Simulation summary

DFT-PBEsol run on AgMgInS3 (Cm) (remark: doubtful) finished: m_h* (harmonic average over directions) = 1.002 m₀
PET-OMat-S (machine-learned potential) run on Ga₂CoV (P4/mmm, no. 123) finished: average volume per atom = 13.1 Å3/atom
rSCAN run on BiGaZn₂O₆ (R3, no. 146) finished: calculated bandgap = 0.73 eV
DFT-PBEsol run on Fe4GaZn (P-1) finished: near-Fermi-level density of states (DOS, window half-width ≈ 0.4 eV) = 0.517 states/eV per atom, spin polarization near E_F = 4.96 %, highest zone-center phonon frequency of the computed cell = 300.3 cm⁻¹, max. atomic spin moment m_s = 2.265 Bohr magnetons
DFT-r2SCAN run on Ge₂SiN₄ (Imma, no. 74) finished: unit-cell parameter a = 5.679 angstrom, b-axis lattice constant = 5.707 angstrom, c-axis length = 8.055 angstrom, calculated density = 5.837 g/cm3, ⟨d_NN⟩ = 1.892 angstrom, minimum distance from Si to its nearest neighbors = 1.889 angstrom
DFT-r2SCAN run on YGeNO₂ (Imma, no. 74) finished: calculated min. direct gap = 2.035 eV
DD-r2SCANH+SOC run on Sn₆SiO₈ (F-43m, no. 216), +3.38% shear strain between [110] and [001] finished: calculated min. direct gap = 3.316 eV
HSE12s run on ordered Sr₀.₂₅Ca₀.₇₅Ge (Cm, no. 8) finished: calculated bandgap = 0.00 eV
PET-OMAD-S+D3(BJ) (machine-learned potential) run on cubic TiSrO₃ (Pm-3m, no. 221), +3.38% shear strain between [110] and [001] finished: energy difference ΔE with respect to the unstrained lattice = 4.727 meV per atom, shearing stress (τ) = 3.896 GPa
DFT-r2SCAN run on ordered NaCd₀.₅Zn₁.₅Al₀.₅Ga₀.₅Te₄ (P1, no. 1) finished: wavenumber of the lowest-lying optical phonon at the Brillouin zone centre (negative if imaginary) = 32.06 cm⁻¹
DFT (LDA) run on TaIrCoAl (P4mm) finished: average volume per atom = 13.3 Å3/atom
optB88-vdW run on ordered BaTeSe₀.₅S₀.₅ (P1, no. 1) finished: enthalpy of formation = -1.39 eV per atom